compound  case  method  remark  O 1s binding energy shift in the initial-state approximation, relative to the O mean in the pristine film [eV]  initial-state O 1s core-level binding energy shift relative to the same atom in the defect-free structure [eV]
amorphous In-Ga-Zn-O (In:Ga:Zn = 2:2:1)  O atom (bonded to 2 In and 1 Ga; 3.38 Å from the defect) at interstitial H (charge -1; as a hydroxyl; nearest metals In at 2.6 Å, Ga at 2.7 Å, In at 2.8 Å, In at 2.9 Å and In at 2.9 Å)  r2SCAN  not checked against measurements; a learned potential made the glass; the structure isn't a minimum in HSE06; metals trap two of the electrons, and in HSE06 such forms are almost never as stable as charge +1; includes a lasting rearrangement of the glass; without the cell's charged background, about 0.2 eV higher per unit of positive charge; with the core hole its sign may differ  -0.17  -0.48
amorphous gallium-zinc oxide (1:5 Ga:Zn)  O atom (of a hydroxyl; neighbours Zn at 2.02 Å (which has 4 O), Zn at 2.11 Å (5 O), Zn at 2.12 Å (4 O); H at 0.968 Å; 0.97 Å from the defect) at interstitial H (charge +1; as a hydroxyl; nearest metals Zn at 2.3 Å, Zn at 2.4 Å, Zn at 2.5 Å, Zn at 2.7 Å and Zn at 2.7 Å)  r2SCAN  not checked against measurements; a learned potential made the glass; includes a lasting rearrangement of the glass; without the cell's charged background, about 0.2 eV higher per unit of positive charge; with the core hole its sign may differ  0.60  1.17
amorphous In-Ga-Zn oxide (In:Ga:Zn = 2:1:1)  O atom (bonded to 1 In and 2 Ga; 3.68 Å from the defect) at an O vacancy holding one H (charge -1; as H on metal; the missing O was bonded to 1 In, 1 Ga and 2 Zn; nearest metals In at 1.8 Å, Zn at 2.0 Å, Zn at 2.3 Å, Ga at 2.7 Å and Ga at 3.5 Å)  r2SCAN  not checked against measurements; a learned potential made the glass; it may ionize in a larger cell; metals trap two of the electrons, and in HSE06 such forms are almost never as stable as charge +1; without the cell's charged background, about 0.2 eV higher per unit of positive charge; with the core hole its sign may differ  -0.29  -0.39
amorphous phase of InGaZnO₄ (270 K/ps quench)  O atom (bonded to 1 In, 1 Ga and 2 Zn; to 2 In and 2 Zn without the defect; 3.47 Å from the defect) at an O vacancy holding one H (charge +1; as H on metal; the missing O was bonded to 1 In, 1 Ga and 2 Zn; nearest metals Ga at 1.9 Å, Zn at 2.0 Å, In at 2.1 Å, Zn at 2.6 Å and Ga at 3.5 Å)  r2SCAN  not checked against measurements; a learned potential made the glass; without the cell's charged background, about 0.2 eV higher per unit of positive charge; with the core hole its sign may differ  0.11  0.39
amorphous In-Ga-Zn-O (In:Ga:Zn = 1:1:4)  O atom (bonded to 3 In and 1 Ga; to 2 In, 1 Ga and 1 Zn without the defect; 3.10 Å from the defect) at an O vacancy holding one H (charge -1; as H on metal; the missing O was bonded to 1 In and 3 Zn; nearest metals Ga at 1.5 Å, In at 1.8 Å, Zn at 2.5 Å, Zn at 2.6 Å and Zn at 3.3 Å)  r2SCAN  not checked against measurements; a learned potential made the glass; metals trap two of the electrons, and in HSE06 such forms are almost never as stable as charge +1; without the cell's charged background, about 0.2 eV higher per unit of positive charge; with the core hole its sign may differ  -0.27  -0.49
amorphous In-Ga-Zn-O (In:Ga:Zn = 5:1:3)  O atom (bonded to 3 In and 1 Zn; 3.60 Å from the defect) at interstitial H (charge -1; as a hydroxyl; nearest metals Zn at 2.6 Å, In at 2.6 Å, Zn at 3.0 Å, In at 3.0 Å and In at 3.2 Å)  r2SCAN  not checked against measurements; a learned potential made the glass; it may ionize in a larger cell; metals trap two of the electrons, and in HSE06 such forms are almost never as stable as charge +1; includes a lasting rearrangement of the glass; without the cell's charged background, about 0.2 eV higher per unit of positive charge; with the core hole its sign may differ  -0.21  -0.15
amorphous Ga-Zn oxide (Ga:Zn = 5:1)  O atom (bonded to 3 Ga; 2.38 Å from the defect) at interstitial H (charge -1; as H on metal; nearest metals Ga at 1.7 Å, Ga at 2.0 Å, Ga at 2.2 Å, Ga at 2.7 Å and Ga at 2.9 Å)  r2SCAN  not checked against measurements; a learned potential made the glass; usually not the lowest form at this charge; without the cell's charged background, about 0.2 eV higher per unit of positive charge; with the core hole its sign may differ  -0.11  -0.36
amorphous In-Ga-Zn oxide (In:Ga:Zn = 1:3:2)  O atom (bonded to 2 Ga and 1 Zn; to 2 Ga and 2 Zn without the defect; 3.94 Å from the defect) at an O vacancy (charge +2; the missing O was bonded to 1 In, 1 Ga and 1 Zn; nearest metals In at 2.2 Å, Ga at 2.5 Å, Zn at 2.7 Å, Zn at 3.0 Å and Ga at 3.8 Å)  r2SCAN  not checked against measurements; a learned potential made the glass; includes a lasting rearrangement of the glass; without the cell's charged background, about 0.2 eV higher per unit of positive charge; with the core hole its sign may differ  -0.30  -0.60
amorphous In-Ga-Zn-O (In:Ga:Zn = 1:1:2)  O atom (bonded to 2 In, 1 Ga and 1 Zn; 3.94 Å from the defect) at an O vacancy holding one H (charge +1; as H on metal; the missing O was bonded to 1 In, 1 Ga and 2 Zn; nearest metals Zn at 1.9 Å, Zn at 1.9 Å, In at 2.3 Å, Ga at 2.9 Å and Ga at 3.6 Å)  r2SCAN  not checked against measurements; a learned potential made the glass; without the cell's charged background, about 0.2 eV higher per unit of positive charge; with the core hole its sign may differ  0.26  0.07
amorphous In-Ga-Zn-O (In:Ga:Zn = 2:1:2)  O atom (bonded to 1 In, 1 Ga and 1 Zn; 2.53 Å from the defect) at an O vacancy (charge 0; the missing O was bonded to 2 Ga and 1 Zn; nearest metals Ga at 1.4 Å, Ga at 1.7 Å, Zn at 2.0 Å, Zn at 3.0 Å and In at 3.2 Å)  r2SCAN  not checked against measurements; a learned potential made the glass; with the core hole its sign may differ  -0.03  0.02
amorphous In-Ga-Zn-O (In:Ga:Zn = 1:4:1)  O atom (bonded to 3 Ga; 3.57 Å from the defect) at an O vacancy holding two H (charge +2; as one H on metal and a hydroxyl; the missing O was bonded to 1 In and 2 Ga; nearest metals Ga at 1.6 Å, Ga at 2.0 Å, In at 2.6 Å, Ga at 3.2 Å and Ga at 3.3 Å)  r2SCAN  not checked against measurements; a learned potential made the glass; without the cell's charged background, about 0.2 eV higher per unit of positive charge; with the core hole its sign may differ  -0.79  0.07
amorphous In-Ga-Zn-O (In:Ga:Zn = 3:1:2)  O atom (bonded to 1 In, 1 Ga and 1 Zn; 3.81 Å from the defect) at interstitial H (charge -1; as H on metal; nearest metals Zn at 1.7 Å, In at 2.0 Å, Ga at 2.9 Å, Zn at 2.9 Å and Zn at 3.2 Å)  r2SCAN  not checked against measurements; a learned potential made the glass; usually not the lowest form at this charge; without the cell's charged background, about 0.2 eV higher per unit of positive charge; with the core hole its sign may differ  -0.23  0.12